Calculated properties

RPBE//rev-vdW-DF2 gives the reaction CH2CHC(CCH)CHC* → CHCHC(CCH)CHC* + H* on Ru(10-15) a reaction barrier measured from the adsorbed reactant of 0.56 eV.